Calculated properties

compound  system  theory  remark  result
a-InGaZnO4 cooled at a rate of 270 × 10¹² K/s  Ga atom (bonded to 4 O; 3.78 Å from the defect) at an O vacancy holding one H (charge +1; as H on metal; the missing O was bonded to 2 In and 1 Ga; nearest metals Ga at 1.9 Å, In at 2.1 Å, In at 2.5 Å, Ga at 3.5 Å and In at 3.5 Å)  r2SCAN  not checked against measurements; a learned potential made the glass; without the cell's charged background, about 0.2 eV higher per unit of positive charge; with the core hole its sign may differ  Ga 1s binding energy shift in the initial-state approximation, relative to the Ga mean in the pristine film 0.39 eV; Ga 1s binding energy shift without final-state effects, relative to the same atom in the absence of the defect 0.19 eV
HfO2 on Ge(001)  mean line of the regular Ge atoms inside the Ge in a stack  r2SCAN ΔSCF on HSE06 geometries  one small model of the interface  difference of the Ge 2p binding energy from that of gaseous GeH4 (the solid's counted from the valence band maximum of Ge, and the gas's from the vacuum level) -7.42 eV